[LAK on r2SCAN geometries] In-Ga-Zn oxide (amorphous, 1:3:6 metal atomic ratio), Zn atom (neighbours O at 1.86 and 1.86 Å; H at 1.58 Å; nearest metal Zn at 2.99 Å; 1.58 Å from the defect) at an O vacancy holding one H (charge +1; as H on metal; the missing O was bonded to 1 Ga and 3 Zn; nearest metals Zn at 1.7 Å, Zn at 2.1 Å, Ga at 2.7 Å, Zn at 2.7 Å and Ga at 3.5 Å) (remark: such values missed their lab check; a learned potential made the glass): quadrupole coupling C_Q of ⁶⁷Zn = 58.9 MHz, field-gradient asymmetry η = 0.13
[LAK on r2SCAN geometries] amorphous In-Ga-Zn oxide (In:Ga:Zn = 5:1:6), Zn atom (bonded to 4 O; 2.62 Å from the defect) at an O vacancy with one H 3.3 Å away (charge -1; as H on metal; the missing O was bonded to 2 In and 2 Zn; the metals nearest to the vacant site are In at 1.6 Å, Zn at 1.8 Å, Zn at 2.0 Å, Zn at 2.3 Å and Zn at 3.6 Å) (remark: such values missed their lab check; a learned potential made the glass; it may ionize in a larger cell; metals trap two of the electrons, and in HSE06 such forms are almost never as stable as charge +1): quadrupole coupling C_Q of ⁶⁷Zn = 23.5 MHz
[DFT-r2SCAN] amorphous indium zinc oxide with an atomic In:Zn ratio of 1:5, Zn atom (bonded to 5 O at 2.04 to 2.35 Å), quenched structure 6, no defects (remark: such values missed their lab check; a learned potential made the glass): quadrupole coupling C_Q of ⁶⁷Zn = 5.5 MHz, field-gradient asymmetry η = 0.34
[DFT-r2SCAN] amorphous In-Zn oxide (In:Zn = 5:1), Zn atom (bonded to 4 O; 2.34 Å from the defect) at interstitial H (charge +1; as a hydroxyl; nearest metals Zn at 2.3 Å, Zn at 2.3 Å, In at 2.5 Å, In at 2.6 Å and In at 2.7 Å) (remark: such values missed their lab check; a learned potential made the glass): quadrupole coupling C_Q of ⁶⁷Zn = 16.9 MHz, field-gradient asymmetry η = 0.58
[DFT-r2SCAN] amorphous In-Ga-Zn oxide (In:Ga:Zn = 3:1:1), Zn atom (bonded to 4 O at 1.88 to 2.05 Å), defect-free, quenched sample 7 (remark: such values missed their lab check; a learned potential made the glass): quadrupole coupling C_Q of ⁶⁷Zn = 32.1 MHz, field-gradient asymmetry η = 0.65
[HSE06 on r2SCAN geometries] In-Ga-Zn oxide (amorphous, 1:1:4 metal atomic ratio), Zn atom (bonded to 4 O; 3.97 Å from the defect) at an O vacancy (charge +2; the missing O was bonded to 4 Zn; nearest metals Zn at 1.9 Å, Zn at 2.0 Å, Zn at 2.2 Å, Zn at 2.5 Å and Zn at 3.4 Å) (remark: such values missed their lab check; a learned potential made the glass; includes a lasting rearrangement of the glass): quadrupole coupling C_Q of ⁶⁷Zn = 29.8 MHz
[HSE06 on r2SCAN geometries] amorphous In-Ga-Zn oxide (In:Ga:Zn = 1:4:1), Zn atom (bonded to 4 O; 3.74 Å from the defect) at an O vacancy with one H 3.1 Å away (charge -1; as H on metal; the missing O was bonded to 3 Ga; the metals nearest to the vacant site are Ga at 1.6 Å, Ga at 2.3 Å, Ga at 2.6 Å, Ga at 3.0 Å and Zn at 3.2 Å) (remark: such values missed their lab check; a learned potential made the glass; it may ionize in a larger cell; metals trap two of the electrons, and in HSE06 such forms are almost never as stable as charge +1; includes a lasting rearrangement of the glass): quadrupole coupling C_Q of ⁶⁷Zn = -30.5 MHz
[HSE06 on r2SCAN geometries] amorphous indium zinc oxide with an atomic In:Zn ratio of 1:2, Zn atom (bonded to 4 O at 1.90 to 2.16 Å), quenched structure 6, no defects (remark: such values missed their lab check; a learned potential made the glass): quadrupole coupling C_Q of ⁶⁷Zn = -31.4 MHz
[LAK on r2SCAN geometries] a-InGaZnO4 model prepared by cooling at 3 K/ps, Zn atom (neighbours O at 1.90, 1.94 and 2.07 Å; H at 1.74 Å; nearest metal Ga at 3.18 Å; 1.74 Å from the defect) at an O vacancy holding one H (charge +1; as H on metal; the missing O was bonded to 1 In, 1 Ga and 1 Zn; nearest metals Zn at 1.8 Å, In at 2.0 Å, Ga at 2.5 Å, Ga at 3.3 Å and In at 3.7 Å) (remark: such values missed their lab check; a learned potential made the glass; the sign means little, as η is near 1): quadrupole coupling C_Q of ⁶⁷Zn = -20.3 MHz, field-gradient asymmetry η = 0.91
[HSE06 on r2SCAN geometries] amorphous gallium zinc oxide with an atomic Ga:Zn ratio of 1:2, Zn atom (bonded to 3 O; to 4 O without the defect; 1.96 Å from the defect) at an O vacancy with one H 2.4 Å away (charge -1; as H on metal; the missing O was bonded to 1 Ga and 3 Zn; the metals nearest to the vacant site are Zn at 1.6 Å, Ga at 1.8 Å, Zn at 2.0 Å, Zn at 2.5 Å and Zn at 3.5 Å) (remark: such values missed their lab check; a learned potential made the glass; metals trap two of the electrons, and in HSE06 such forms are almost never as stable as charge +1): quadrupole coupling C_Q of ⁶⁷Zn = 17.7 MHz
[LAK on r2SCAN geometries] amorphous In-Zn oxide (In:Zn = 2:1), Zn atom (neighbours O at 1.88, 1.91 and 2.01 Å; H at 1.93 Å; nearest metal In at 3.14 Å; 1.93 Å from the defect) at an O vacancy holding one H (charge +1; as H on metal; the missing O was bonded to 3 In and 1 Zn; nearest metals Zn at 2.0 Å, In at 2.1 Å, In at 2.2 Å, In at 2.8 Å and In at 3.5 Å) (remark: such values missed their lab check; a learned potential made the glass; the sign means little, as η is near 1): quadrupole coupling C_Q of ⁶⁷Zn = 34.4 MHz, field-gradient asymmetry η = 0.93
[DFT-r2SCAN] In-Ga-Zn oxide (amorphous, 2:1:3 metal atomic ratio), Zn atom (bonded to 5 O; to 4 O without the defect; 2.84 Å from the defect) at interstitial H (charge -1; as a hydroxyl; nearest metals Zn at 2.3 Å, Zn at 2.3 Å, Zn at 2.5 Å, Zn at 2.6 Å and Zn at 2.8 Å) (remark: such values missed their lab check; a learned potential made the glass; metals trap two of the electrons, and in HSE06 such forms are almost never as stable as charge +1; includes a lasting rearrangement of the glass): quadrupole coupling C_Q of ⁶⁷Zn = -24.4 MHz, field-gradient asymmetry η = 0.41